First-principles data

[HSE06] MgZn3S2Se2 in Pmm2, #25: hole mass (harmonic mean over directions) = 0.453 m_e
[PBEsol] Lu5Ga3O (lutetium gallium oxide) in Fmmm, #69, neutral gallium vacancy (V(Ga)) (14-fold site), 36-atom supercell, elemental reference states: defect formation energy = 3.20 eV
[HSE06] Li3ClI2 in Imm2, #44: calculated smallest direct gap = 5.251 eV
[HSE06] Ca-Ni-Zn compound Ca3Ni7Zn2 in C2/m, #12, copper-for-zinc substitution (Cu(Zn)), substitution level 1/6: substitution energy = 0.52 eV